Compound; Space group; Theory; Result; experiment
tetragonal V2MnCoIr2Ga2; P-4m2, tetragonal; DFT-r2SCAN; "magnetization 0.011 T; spin polarisation at the Fermi level 40 %"; -
hexagonal YCo3Zn2; P6/mmm, hexagonal; DFT-r2SCAN; "magnetization 0.54 T; spin polarisation at the Fermi level -3 %"; -
monoclinic ReCl5; P2_1/c, monoclinic; r2SCAN+rVV10; "magnetization 0.16 T; spin polarisation at the Fermi level 100 %"; -
hexagonal La6GaSb2; P-62m, hexagonal; r2SCAN+rVV10; "magnetization 0.25 T; spin polarisation at the Fermi level -25 %"; -
monoclinic Y4RuBi; C2/c, monoclinic; DFT-r2SCAN; "magnetization 0.022 T; spin polarisation at the Fermi level 2 %"; -
Ti2VO5; Cmcm; r2SCAN+U; "magnetization 0.38 T; spin polarisation at the Fermi level 100 %"; -
rhombohedral Y2Co5Ni12; R-3m, rhombohedral; DFT-r2SCAN; "magnetization 0.76 T; spin polarisation at the Fermi level -63 %"; -
cubic Sr2MgRuO6; Fm-3m, cubic; DFT-r2SCAN; "magnetization 0.19 T; spin polarisation at the Fermi level 100 %"; -
tetragonal Cr2Ni9Sn; P4/mmm, tetragonal; DFT-r2SCAN; "magnetization 0.36 T; spin polarisation at the Fermi level 80 %"; -
Co2Ni3Pt3; Pmmm; DFT-r2SCAN; "magnetization 0.91 T; spin polarisation at the Fermi level -63 %"; -
trigonal RbNaPaBr6; P-31c, trigonal; r2SCAN+rVV10; magnetization 0.034 T; -
rhombohedral Tl2AgPu3O12; R-3m, rhombohedral; r2SCAN+U; magnetization 0.040 T; -
monoclinic Na4Yb2GeP4; Cc, monoclinic; DFT-r2SCAN; "magnetization 0.006 T; spin polarisation at the Fermi level -79 %"; -
CsBaCrCl6; P312; r2SCAN+U+rVV10; magnetization 0.11 T; -
WFeIr2; Pmmm; DFT-r2SCAN; "magnetization 0.59 T; spin polarisation at the Fermi level -25 %"; -
cubic Cs4Ca3PuCl12; Im-3m, cubic; r2SCAN+U; magnetization 0.11 T; -
trigonal RbNaPuF6; P-31c, trigonal; DFT-r2SCAN; magnetization 0.26 T; -
monoclinic La3InGa3; C2/m, monoclinic; DFT-r2SCAN; "magnetization 0.076 T; spin polarisation at the Fermi level 56 %"; -
monoclinic Co3Ni8; C2/m, monoclinic; DFT-r2SCAN; "magnetization 1.14 T; spin polarisation at the Fermi level -69 %"; -
monoclinic Co3Ir2; P2/c, monoclinic; DFT-r2SCAN; "magnetization 1.22 T; spin polarisation at the Fermi level -25 %"; -
monoclinic KCuIrBr6; C2, monoclinic; r2SCAN+rVV10; magnetization 0.044 T; -
monoclinic Ca15NiIr4O24; P2, monoclinic; r2SCAN+U; "magnetization 0.042 T; spin polarisation at the Fermi level -100 %"; -
trigonal Rb3KTc2O8; P-3m1, trigonal; DFT-r2SCAN; magnetization 0.085 T; -
orthorhombic NiPd3; Cmcm, orthorhombic; DFT-r2SCAN; "magnetization 0.40 T; spin polarisation at the Fermi level -80 %"; -
Co2CrGa; P4/mmm; DFT-r2SCAN; "magnetization 0.86 T; spin polarisation at the Fermi level 62 %"; Co2CrGa (Fm-3m): saturation moment per atom 0.752 μB (at 4.2 or 5 K)
orthorhombic La3Mg11; Immm, orthorhombic; DFT-r2SCAN; "magnetization 0.048 T; spin polarisation at the Fermi level 2 %"; -
Ni6Co3S8; Imm2; DFT-r2SCAN; "magnetization 0.087 T; spin polarisation at the Fermi level 35 %"; -
tetragonal Ba3Mn2S7; I4/mmm, tetragonal; DFT-r2SCAN; "magnetization 0.25 T; spin polarisation at the Fermi level 48 %"; -
monoclinic U2Np3TaN6; C2/m, monoclinic; DFT-r2SCAN; "magnetization 0.61 T; spin polarisation at the Fermi level 19 %"; -
monoclinic K3Pu(PO4)2; P2_1/m, monoclinic; DFT-r2SCAN; magnetization 0.29 T; -
triclinic C20H20N2NiO10; P-1, triclinic; r2SCAN+rVV10; magnetization 0.049 T; -
KTlPuBr6; P-31c; r2SCAN+U; magnetization 0.13 T; -